Within optB86b-vdW, a 4-layer stack of H-MoTe2 in AbA BcB CbC BaB stacking (sites lettered from the bottom, anions in capitals) (remark: not checked against measurements) is found to have a difference in mean electrostatic potential at the atomic sites (layer 2 minus layer 1, counted from the bottom) of -44.2 mV, a difference in mean electrostatic potential at the atomic sites (layer 3 minus layer 2, counted from the bottom) of -3.6 mV and a difference in mean electrostatic potential at the atomic sites (layer 4 minus layer 3, counted from the bottom) of -61.9 mV.
a 5-layer stack of BN in Ab Ca Bc Ab Ba stacking (sites lettered from the bottom, anions in capitals) was studied in optB86b-vdW (remark: not checked against measurements), where its difference in mean electrostatic potential at the atomic sites (layer 2 minus layer 1, counted from the bottom) equals -117.8 mV, its difference in mean electrostatic potential at the atomic sites (layer 3 minus layer 2, counted from the bottom) equals -144.9 mV, its difference in mean electrostatic potential at the atomic sites (layer 4 minus layer 3, counted from the bottom) equals -143.7 mV and its difference in mean electrostatic potential at the atomic sites (layer 5 minus layer 4, counted from the bottom) equals -25.9 mV.
Within DFT (LDA), a 5-layer MoS$_{2}$ slab with the stacking sequence AbA BcB AbA CaC AcA (stacking listed bottom to top, anions in uppercase) (remark: not checked against measurements) is found to have a difference in mean electrostatic potential at the atomic sites (layer 2 minus layer 1, counted from the bottom) of -65.9 mV, a difference in mean electrostatic potential at the atomic sites (layer 3 minus layer 2, counted from the bottom) of 80.3 mV, a difference in mean electrostatic potential at the atomic sites (layer 4 minus layer 3, counted from the bottom) of 80.6 mV and a difference in mean electrostatic potential at the atomic sites (layer 5 minus layer 4, counted from the bottom) of -13.6 mV.
Within rev-vdW-DF2, a 4-layer WS$_{2}$ slab with the stacking sequence AbA BcB CbC BcB (stacking listed bottom to top, anions in uppercase) (remark: not checked against measurements) is found to have a difference in mean electrostatic potential at the atomic sites (layer 2 minus layer 1, counted from the bottom) of -52.3 mV, a difference in mean electrostatic potential at the atomic sites (layer 3 minus layer 2, counted from the bottom) of -0.8 mV and a difference in mean electrostatic potential at the atomic sites (layer 4 minus layer 3, counted from the bottom) of -8.1 mV.
a 5-layer stack of WSe2 in AbA CaC AcA BaB AbA stacking (sites lettered from the bottom, anions in capitals) was studied in rev-vdW-DF2 with spin-orbit coupling (remark: not checked against measurements), where its difference in mean electrostatic potential at the atomic sites (layer 2 minus layer 1, counted from the bottom) equals 60.1 mV, its difference in mean electrostatic potential at the atomic sites (layer 3 minus layer 2, counted from the bottom) equals 1.9 mV, its difference in mean electrostatic potential at the atomic sites (layer 4 minus layer 3, counted from the bottom) equals 50.9 mV and its difference in mean electrostatic potential at the atomic sites (layer 5 minus layer 4, counted from the bottom) equals -8.8 mV.
a stack of α-In2Se3 (fourfold side down), α-In2Se3 (fourfold side up) and α-In2Se3 (fourfold side down) (bottom to top) in AbBcA BcAaB AbBcA stacking (stacking listed bottom to top, anions in uppercase) was studied in optB86b-vdW (remark: not checked against measurements), where its difference in mean electrostatic potential at the atomic sites (layer 2 minus layer 1, counted from the bottom) equals 4.3 mV and its difference in mean electrostatic potential at the atomic sites (layer 3 minus layer 2, counted from the bottom) equals -22.4 mV.
a 3-layer stack of WSi2N4 in AbBcBbA BcCaCcB CaAbAaC stacking (stacking listed bottom to top, anions in uppercase) was studied in r2SCAN+rVV10 (remark: not checked against measurements), where its difference in mean electrostatic potential at the atomic sites (layer 2 minus layer 1, counted from the bottom) equals 135.6 mV, its upward e⁻ transfer (layer 1 → layer 2) equals -2.70 ×10¹² cm⁻², its difference in mean electrostatic potential at the atomic sites (layer 3 minus layer 2, counted from the bottom) equals 128.9 mV and its upward e⁻ transfer (layer 2 → layer 3) equals -2.70 ×10¹² cm⁻².
Within HSE06 on r2SCAN+rVV10 geometries, a 4-layer stack of MoSe2 in AbA BcB CbC BaB stacking (sites lettered from the bottom, anions in capitals) (remark: not checked against measurements) is found to have a difference in mean electrostatic potential at the atomic sites (layer 2 minus layer 1, counted from the bottom) of -38.1 mV, a difference in mean electrostatic potential at the atomic sites (layer 3 minus layer 2, counted from the bottom) of -1.4 mV and a difference in mean electrostatic potential at the atomic sites (layer 4 minus layer 3, counted from the bottom) of -53.0 mV.